a Si vacancy near the interface of Al2O3 on 4H-SiC(0001), 3.3 Å into the 4H-SiC from interface 1, the Si face, (0001), of 4H-SiC against Al2O3, at a site bonded to 4 C by HSE (remark: one site in one model) -> net spin moment, q = -1 3 Bohr magnetons, shortest C-C distance across the vacancy in charge state -1 3.30 Å, largest Hirshfeld-projected spin on any one atom, an C atom, charge state -1 0.52 Bohr magnetons
Ga dangling bond (backed by three As) with Si in place of the Ga near the interface of Al2O3 on In0.5Ga0.5As(110), 1.1 Å into In$_{0.5}$Ga$_{0.5}$As from interface 1 (top (110) face of In$_{0.5}$Ga$_{0.5}$As, in contact with Al$_{2}$O$_{3}$) by HSE (remark: one site in one model) -> net spin moment, q = 0 0.00 Bohr magnetons, nearest-neighbour distance of the Si atom (Si–As), q = 0 2.420 Å, IAO partial charge on Si (charge state 0) -0.01 e
oxygen vacancy near the Al$_{2}$SiO$_{5}$/GaN(0001) interface, 5.0 Å into a-Al$_{2}$SiO$_{5}$ from interface 1, Ga-face GaN(0001)/a-Al$_{2}$SiO$_{5}$, site bonded to 2 Al and 1 Si by HSE (remark: one site in one model) -> net spin moment, q = +1 1 Bohr magnetons, shortest distance between neighbouring atoms across the vacancy, Si-Al, charge state +1 3.97 Å, largest Hirshfeld-projected spin on any one atom, an Si atom, charge state +1 0.58 Bohr magnetons
V_Ge near the interface of HfO$_{2}$/SiO$_{2}$ on Si$_{0.75}$Ge$_{0.25}$(001) strained to Si, Si$_{0.75}$Ge$_{0.25}$ side of interface 4 (lower (001) face, against SiO$_{2}$), 7.3 Å deep, coordinated by 1 Ge + 3 Si by HSE (remark: one site in one model) -> net spin moment, q = +2 0.00 Bohr magnetons, shortest distance between neighbouring atoms across the vacancy, Si-Ge, charge state +2 3.00 Å